crystal  functional  remark  result
NbRu (101) with a Hf (10-11) overlayer  r2SCAN+rVV10  -  work of separation per unit area 4.42 J/m²; shortest interatomic distance across the interface 2.62 Å; contact potential difference (CPD) -0.521 eV
VN (100) with a ScRh3 (100) overlayer  r2SCAN+rVV10  -  work of separation per unit area 2.85 J/m²; shortest interatomic distance across the interface 2.09 Å; contact potential difference (CPD) 0.698 eV
SrZnO2 (101) with an Au (100) overlayer, coincidence cell 2  r2SCAN+rVV10  this method failed a lab check: work of separation  work of separation per unit area 1.05 J/m²
La2Si2O7 (011) with a trigonal Si3N4 (10-10) overlayer  r2SCAN+rVV10  -  work of separation per unit area 2.05 J/m²; shortest interatomic distance across the interface 1.63 Å; interfacial dipole energy 2.19 eV
MgGeN2 (100) with an Ag3PSe4 (110) overlayer  r2SCAN+rVV10  -  work of separation per unit area 1.01 J/m²; shortest interatomic distance across the interface 2.15 Å; interfacial dipole energy 0.461 eV
GeS (100) with a HfH2 (101) overlayer  r2SCAN+rVV10  this method failed a lab check: work of separation  work of separation per unit area 1.22 J/m²
I-42d CuBS2(101) on P42/nmc HfO2(001)  r2SCAN+rVV10  -  work of separation per unit area 0.796 J/m²; shortest interatomic distance across the interface 1.95 Å; interfacial dipole energy -0.108 eV
Pm-3m MgPd(111) on P-3m1 CaZn2P2(0001)  r2SCAN+rVV10  this method failed a lab check: work of separation  work of separation per unit area 1.74 J/m²
CuInSe2 (110) with a XeF4 (10-2) overlayer  r2SCAN+rVV10  -  work of separation per unit area 1.31 J/m²; shortest interatomic distance across the interface 1.91 Å; interfacial dipole energy 3.13 eV
P-3m1 NiTe2(0001) on Cmcm BaZnOS(001)  r2SCAN+rVV10  this method failed a lab check: work of separation  work of separation per unit area 0.352 J/m²
two-layer CrPSe3  r2SCAN+rVV10  this method failed a lab check: work of separation  separation energy per unit area 0.308 J/m²
GaS (0001) with a RbLuS2 (0001) overlayer  r2SCAN+rVV10  -  work of separation per unit area 0.186 J/m²; shortest interatomic distance across the interface 3.44 Å; interfacial dipole energy -1.95 eV
SnO2 (110) with an AlF3 (10-14) overlayer, coincidence cell 3  r2SCAN+rVV10  -  work of separation per unit area 1.70 J/m²; shortest interatomic distance across the interface 1.84 Å; interfacial dipole energy 1.84 eV
MoO3 (100) with a SnTe (110) overlayer  r2SCAN+rVV10  -  work of separation per unit area 0.341 J/m²; shortest interatomic distance across the interface 2.39 Å; interfacial dipole energy -1.85 eV
HfSe3 (001) with a KAuO2 (011) overlayer  r2SCAN+rVV10  -  work of separation per unit area 0.336 J/m²; shortest interatomic distance across the interface 3.15 Å; interfacial dipole energy -0.0843 eV
BaCu2O2 (001) with a NiO (100) overlayer  r2SCAN+rVV10  -  work of separation per unit area 1.11 J/m²; shortest interatomic distance across the interface 2.09 Å; interfacial dipole energy 1.44 eV